compound & symmetry & case & functional & remark & result \\
\hline
amorphous In-Ga oxide (In:Ga = 2:1) & - & In atom (neighbours O at 2.06, 2.25, 2.27, 2.43 and 2.48 Å; H at 2.16 Å; nearest metal Ga at 2.99 Å; 1.9 Å from the defect) with the most spin in its sphere at an O vacancy with one H 2.7 Å away (charge 0; as H on metal; the missing O was bonded to 2 In and 2 Ga; the metals nearest to the vacant site are In at 1.9 Å, Ga at 2.1 Å, In at 2.2 Å, Ga at 2.5 Å and Ga at 3.6 Å) & HSE06 on r2SCAN geometries & not checked against measurements; a learned potential made the glass; this method's Ga and In couplings were 30 to 70% too small in two measured radicals; the isotropic part lacks core polarization; this form is never the stable one in HSE06 & isotropic ¹¹⁵In hyperfine coupling 3270 MHz; principal ¹¹⁵In hyperfine value (smallest in size) 3199 MHz; principal ¹¹⁵In hyperfine value (middle in size) 3203 MHz; principal ¹¹⁵In hyperfine value (largest in size) 3410 MHz \\
zinc-blende CdTe & F-43m & Ru on Cd's site, net spin 0 μB at charge +2 and 1 μB at charge +1 & r2SCAN + one-dimensional multiphonon theory with HSE06 coupling & such values missed their lab check badly, and real capture can be far faster & direct multiphonon capture cross-section at 300 K (hole capture at charge +1) 4e-16 cm² \\
amorphous multicomponent oxide with In, Ga and Zn cations in a mole ratio of 1:1:4 & - & In atom (bonded to 6 O; 2.70 Å from the defect) at interstitial H (charge +1; as a hydroxyl; nearest metals Zn at 2.4 Å, Ga at 2.4 Å, Zn at 2.6 Å, In at 2.7 Å and Ga at 2.8 Å) & LAK on r2SCAN geometries & such values missed their lab check, which had only other elements; a learned potential made the glass; includes a lasting rearrangement of the glass & quadrupole coupling C_Q of ¹¹⁵In -214 MHz \\
(10$\bar{1}$0) face of AlN whose topmost Al atoms each carry one NH$_2$ and whose topmost N atoms each carry one H & - & band of the Al-N stretch of NH2 bonded to Al (2 modes per cell) at the reacting site before the step N-H* + SiMe3(NMe2) → N-SiMe3* + HNMe2, slab model with a cell area of 0.9 nm² & r2SCAN+rVV10 & - & harmonic wavenumber of the band's lowest mode 715 cm-1; harmonic wavenumber of the band's highest mode 737 cm-1; harmonic wavenumber (as seen by a field normal to the surface) 737 cm-1; harmonic wavenumber (as seen by a field parallel to the surface) 730 cm-1 \\
bare TiO$_2$ anatase (101) & - & reaction H2O → OH* + H* (dissociative adsorption), computational cell spanning 1.16 nm^2 & RPBE//r2SCAN+rVV10 & not checked against measurements & adsorption energy before reaction (negative if bound) -0.46 eV; reaction energy (from the separated reactants to the product) -0.10 eV; reaction energy (from the separated reactants to the product, at the best site found) -0.07 eV \\
GaSb & F$\bar{4}$3m, No. 216 & pulled along [111] under a steady isostatic pressure of 4 GPa, otherwise free to deform, stress and strain zeroed after pressurization & r²SCAN & - & volume change (at 15% tensile strain) 9.6 %; volume change (at 17.5% tensile strain) 11.4 %; volume change (at 20% tensile strain) 13.2 %; volume change (at 22.5% tensile strain) 15.1 %; volume change (at 25% tensile strain) 16.6 % \\
ordered AlSb$_{0.5}$As$_{0.5}$ & P$\bar{4}$m2, No. 115 & Zn$_\text{Al}$, ordered phase of the alloy & HSE & - & distance from the Zn atom to its nearest neighbour, As (charge 0) 2.47 Å; displacement of the Zn atom from the lattice site (charge 0) 0.12 Å; distance from the Zn atom to its nearest neighbour, As (charge -1) 2.50 Å; displacement of the Zn atom from the lattice site (charge -1) 0.02 Å \\
H interstitial in amorphous In-W-O (In:W = 5:1) & - & sample average, E$_F$ set to the CBM, μ = ½E(H$_2$) & HISS & a learned potential made the glass; the activation energy is too high, to judge by measurements on In-Ga-Zn oxides & lowest formation energy plus long-range migration barrier (charge +1) 0.83 eV \\
monoclinic Ga$_2$O$_3$ & - & V$_\text{O}$-In$_\text{Ga}$, charge +1, spin 1/2, on the Ga site with 4 O at a mean 1.84 Å and the O site with 3 Ga at a mean 1.91 Å, about Cs symmetry, nucleus: Ga with 6 O at 1.92 to 2.08 Å, 3.53 Å from the atom with the most spin, mean of 2 alike & HSE & this charge is never the stable one; the isotropic part lacks core polarization & principal ⁶⁹Ga hyperfine value (smallest in size) 22.8 MHz; principal ⁶⁹Ga hyperfine value (middle in size) 23.2 MHz; principal ⁶⁹Ga hyperfine value (largest in size) 26.2 MHz \\
Ta & Im-3m & Rh migration by the vacancy mechanism, on Ta's site, paired with a vacancy of Ta & optB86b-vdW on r2SCAN geometries & the same calculation in r2SCAN missed its lab check on differences between solutes & activation energy of diffusion with equilibrium vacancies 4.55 eV; activation energy of diffusion at a fixed vacancy concentration 1.37 eV \\
O vacancy near where SiO$_2$ meets the (1$\bar{1}$00) face of 4H-SiC & - & 5.5 Å from interface 1 in a-SiO$_2$, coordinated by 2 Si & HSE & one site in one model; this method missed its lab check & transition level above valence band of 4H-SiC (+2/0) 0.54 eV; transition level below conduction band of 4H-SiC (+2/0) 2.59 eV; transition level above valence band of amorphous SiO2 (+2/0) 2.84 eV; transition level below conduction band of amorphous SiO2 (+2/0) 4.63 eV \\
O interstitial near the amorphous Al$_2$O$_3$/bixbyite In$_2$O$_3$(001) interface & - & 7.5 Å into the bixbyite In2O3 from interface 1, bonded to 1 In + 2 O at charge +2, bonded to 4 In at charge -2 & HSE & one site in one model; this method missed its lab check & isotropic O-17 hyperfine coupling of the atom with the most spin (charge state +1) -52.5 MHz \\
alpha-Ge & - & P$_\text{Ge}$-C$_\text{Ge}$, at the measured lattice, charge -1, C3v symmetry, local vibrational mode: the highest of 2, 2-fold degenerate & r²SCAN & - & harmonic wavenumber 679 cm-1; harmonic wavenumber (64-site cell, one k-point) 689 cm-1; harmonic wavenumber (¹³C in place of ¹²C at the defect's C) 654 cm-1 \\
H_i near Al$_2$O$_3$/In-terminated InP(001) & - & 0.5 Å into the amorphous Al2O3 from interface 2, the lower cation-terminated (001) face of InP against Al2O3, bonded to 1 O at charge +1 & TASK & one site in one model; shallow levels aren't counted; includes a wider rearrangement of the stack & stable charge across the gap of InP 1 e \\
freestanding Hf$_{0.5}$Zr$_{0.5}$O$_2$ membrane with (110) faces and 8 cation layers, derived from the monoclinic P21/c polymorph & - & Hf/Zr alternating plane by plane, after adsorption of 3 NH$_3$ per side per 38 Å² cell & one-shot HSE06 on r2SCAN+rVV10 orbitals and geometries & not checked against measurements; some molecules are loosely bound and turn easily; sensitive to the arrangement of H; the k-mesh can miss a band edge & electron affinity (from the bulk band edge, face with the higher vacuum level) 0.77 eV; electron affinity (from the bulk band edge, face with the lower vacuum level) 0.72 eV \\
a shorted capacitor of wurtzite Al0.86Sc0.14N (0001) between Co(0001) electrodes & - & 8 cation planes thick, ordered alloy with zigzag chains of the rarer cation, hcp Co strained to fit the film, abrupt single-domain model & PBEsol with a finer k-mesh on r2SCAN+rVV10 geometries & the same calculation in r2SCAN+rVV10 missed its lab check; an electrode reconstructed; includes any change in the interface's bonding & change in the electron barrier on polarization switching (pointing away from the electrode minus toward it) -0.20 eV \\
monoclinic HfO2 & P21/c & Si on Hf's site next to W on Hf's site, charge +1, C1 symmetry, local vibrational mode: the highest of 2, mainly a stretch of O-Si & PBEsol at r2SCAN's lattice & its lab check passed, but had no case like this & harmonic wavenumber 919 cm-1 \\
bare diamond(100), with symmetric dimers (2×1) & - & surface C atom (bonded to 3 C, and to N of the adsorbate; 0.1 Å above the adsorbate-free surface's top heavy atom) beside reacted Hf(NMe2)4 (split into C8H23HfN4 (on C) and H (on C)), coverage 0.99 per nm² & PBEsol ΔSCF on r2SCAN+rVV10 geometries & its lab check passed, but had no case like this; other products may be lower & core-level C 1s binding energy (from the vacuum level of the adsorbate-free surface, calibrated to one measured line) 291.21 eV; core-level C 1s binding-energy shift (relative to the substrate's own line) 0.15 eV \\
ZnS & P6$_3$mc, No. 186 & B4 structure, tensile axis ∥ [10$\bar{1}$0], uniaxial stress state & r²SCAN & - & stiffness of the softest long-wavelength acoustic wave (at 15% tensile strain) 11.8 GPa \\
nitrided SiO2 on Si(001) & - & Si atom (bonded to 1 F at 1.58 Å and 3 O at 1.61 Å; bonded to the added F; 5.7 Å into the amorphous SiO2 from the other interface) at a Si dangling bond (backed by three O) with added F (charge 0; 5.6 Å into the amorphous SiO2 from the interface) in a stack & HSE06 ΔSCF & atoms' shifts narrowly missed their lab check; one small model of the interface; the frozen core made Si's shifts 12% too large in test molecules; includes this model's interface dipole & core-level Si 2p binding-energy shift (relative to the mean line inside the Si without the defect) 4.48 eV \\
O interstitial in amorphous In-Ga-O (In:Ga = 1:5) & - & averaged across sites & HSE06 (relaxed in HSE06) & a learned potential made the glass; not checked against measurements, and a related check on crystals missed & effective correlation energy U -0.87 eV \\
one substitutional bromine atom on the molybdenum sublattice 1.2 Å below the hexagonal MoSi$_2$(10$\bar{1}$1) surface terminated by silicon & - & Br moves off-site on relaxation & RPBE on rescaled rev-vdW-DF2 geometries & the same calculation in rev-vdW-DF2 missed its lab check on pure metals; metastable, as the impurity lies lower away from the site; reference state: a host atom moved far off its site & segregation energy (from the like site 4.6 Å deep, negative if this site is favored) -4.95 eV \\
NbB$_2$ & P6/mmm, No. 191 & Ge$_\text{i}$ migration & optB86b-vdW on r2SCAN geometries & not checked against measurements; a lower path may be missing & migration barrier (within the (001) plane) 3.31 eV; upper bound on the migration barrier (in all three dimensions) 3.53 eV; solution energy at the highest saddle (against bulk Ge) 12.50 eV; migration barrier as a true interstitial, never resting on a host atom's site 0.45 eV \\
surface reaction CH$_3$CH$_2$I_ads → CH$_3$CHI_ads + H_ads on Mo(110) with 5.3 × 10¹⁴ cm⁻² of preadsorbed I & - & periodic surface cell of 1.12 square nanometres & rev-vdW-DF2 & this method missed its lab check on clean surfaces' barriers; the layer rearranges into a higher form than its reference, and a lower one may exist; the barrier may be too high, as the path starts above the reactants' lowest state & reverse activation barrier from the separately adsorbed products 0.71 eV \\
amorphous multicomponent oxide with In, Ga and Zn cations in a mole ratio of 3:2:1 & - & In atom (bonded to 6 O at 2.06 to 2.51 Å), defect-free quenched configuration #5 & r²SCAN & such values missed their lab check, which had only other elements; a learned potential made the glass & quadrupole coupling C_Q of ¹¹⁵In -220 MHz; field-gradient asymmetry η 0.36 \\
amorphous multicomponent oxide with In, Ga and Zn cations in a mole ratio of 2:1:3 & - & O atom (bonded to 2 In and 2 Zn at 2.04 to 2.16 Å), defect-free quenched configuration #5 & r²SCAN & such values missed their lab check; a learned potential made the glass & quadrupole coupling C_Q of ¹⁷O 3.43 MHz; field-gradient asymmetry η 0.66 \\
gaseous Mg(NHMe)(NEtMe)⁺ & - & doublet, cation of: (ethylmethylamido)(methylamido)magnesium & ωB97X-D3(BJ) & - & Hirshfeld charge on the Mg atom 0.75 e; Hirshfeld charge on the methylamido ligand -0.27 e; Hirshfeld charge on the ethylmethylamido ligand 0.52 e; Hirshfeld spin population on the Mg atom 0.03; Hirshfeld spin population on the methylamido ligand 0.01; Hirshfeld spin population on the ethylmethylamido ligand 0.96 \\
amorphous multicomponent oxide with In, Ga and Zn cations in a mole ratio of 1:2:1 & - & Zn atom (bonded to 4 O; 3.53 Å from the defect) at an O vacancy (charge +2; the missing O was bonded to 2 Ga and 1 Zn; nearest metals Ga at 1.9 Å, Zn at 2.3 Å, Ga at 2.6 Å, Zn at 3.2 Å and Zn at 3.2 Å) & r²SCAN & such values missed their lab check; a learned potential made the glass & quadrupole coupling C_Q of ⁶⁷Zn 23.4 MHz; field-gradient asymmetry η 0.83 \\
corundum (Al$_2$O$_3$) & - & C$_\text{O}$-C$_\text{O}$, charge -1, spin 1/2, about C1 symmetry, nucleus: Al with 5 O at 1.85 to 2.05 Å and 1 C at 1.94 Å, 1.94 Å from the atom with the most spin & DD-PBE0 on HSE06 geometries & the isotropic part lacks core polarization & isotropic ²⁷Al hyperfine coupling a -22.6 MHz; axial ²⁷Al hyperfine coupling b (A∥ = a + 2b) 2.05 MHz \\
Pd atom inserted into amorphous Ti$_{35}$Al$_{15}$N$_{50}$ & - & atom relaxed after insertion at the largest voids, unweighted mean over sites & PBEsol on r2SCAN geometries & not checked against measurements; a learned potential made the glass; the glass settled further at some sites & solution energy (against bulk Pd) 0.57 eV \\
cubic TaN(100), bare before modification, with each of 10.4 N per nm² replaced by 2 O & - & removal of one surface atom as TaO(g), in-plane supercell area: 0.77 nm2 & r2SCAN+rVV10 & not checked against measurements; a rebuilt layer, which a real surface needn't reach; an upper bound; r2SCAN+rVV10's magnetism here may be an artefact; the slab may be too thin; the starting surface has a lower form & removal energy (at the easiest site found, with any ligands taken from the surface) 8.82 eV \\
amorphous In-Zn-O with In:Zn = 1:2 & - & Zn atom (bonded to 4 O; 3.63 Å from the defect) at an O vacancy (charge +2; the missing O was bonded to 2 In and 2 Zn; nearest metals In at 2.2 Å, Zn at 2.2 Å, In at 2.3 Å, Zn at 2.8 Å and Zn at 3.4 Å) & r²SCAN & such values missed their lab check; a learned potential made the glass & quadrupole coupling C_Q of ⁶⁷Zn 15.2 MHz; field-gradient asymmetry η 0.59 \\